Simulation summary

- trigonal Zr3C2 (P-3m1), +1.5% (11-20) biaxial strain, out-of-plane dimension fixed: PET-MAD-S 1.6 (machine-learned potential) (remark: without LO-TO splitting) top optical phonon 563 cm-1
- rhombohedral Zn3Pb2S2Se3 (R3m): PET-OMat-S (machine-learned potential) (remark: without LO-TO splitting) top optical phonon 291 cm-1
- rhombohedral Zn5HgS4Te2 (R3), +1.5% shear deformation between [11-20] and [0001]: DFT (r2SCAN) (remark: without LO-TO splitting) top optical phonon 312 cm-1
- tetragonal HgCd4Se5 (I-4m2): PET-OMat-S (machine-learned potential) (remark: without LO-TO splitting) top optical phonon 182 cm-1
- tetragonal VGe2W3 (P4/mmm): DFT (r2SCAN) (remark: without LO-TO splitting) top optical phonon 335 cm-1
- tetragonal NiRh5 (P4/mmm), pressure: 4 GPa: DFT-PBEsol (remark: without LO-TO splitting) top optical phonon 267 cm-1
- tetragonal ZnAgCaSi2 (I-4m2), biaxially strained by +3% in the (001) plane: HSEsol (remark: without LO-TO splitting) top optical phonon 467 cm-1
- rhombohedral Ge2AlTaO6 (R-3m): MACE-MPA-0 (machine-learned potential) (remark: without LO-TO splitting) top optical phonon 764 cm-1
- orthorhombic BaTeI (Immm): DFT (r2SCAN) (remark: without LO-TO splitting) top optical phonon 188 cm-1
- tetragonal InK2H5 (P4/mmm): vdW-DF3-opt1 (remark: without LO-TO splitting) top optical phonon 1433 cm-1
- rhombohedral YScO3 (R-3): DFT-PBEsol (remark: without LO-TO splitting) top optical phonon 610 cm-1
- rhombohedral Ga2Zn2O5 (R3m), biaxially strained by +1.5% in the (10-10) plane: hybrid DFT (HSE06) (remark: without LO-TO splitting) top optical phonon 688 cm-1